Computed values

Calculations on an unsupported (100) nanosheet of 8 cation layers taken from cubic rock-salt AlN (Fm-3m) (bare) with r²SCAN+rVV10 (remark: not checked against measurements) yield a mean cation Bader charge in cation layer 1 (counted from the surface, mean of both faces) of 2.44 e, a mean cation Bader charge in cation layer 2 (counted from the surface, mean of both faces) of 2.47 e, a mean cation Bader charge in cation layer 3 (counted from the surface, mean of both faces) of 2.47 e and a mean cation Bader charge in cation layer 4 (counted from the surface, mean of both faces) of 2.47 e.